Computed values

Crystal & Space group & System & Theory & Remark & Defect formation energy [eV] \\
\hline
RbGeF$_{2}$Cl & P2$_{1}$/m, monoclinic & neutral Ar$_{i}$ defect, pure-element reservoirs, 40-atom supercell & DFT-PBEsol & - & 0.75 \\
CdHg$_{3}$S$_{2}$Te$_{2}$ & R3m, rhombohedral & neutral V$_{Cd}$ defect, pure-element reservoirs, 32-atom supercell & DFT-r2SCAN & doubtful & 1.97 \\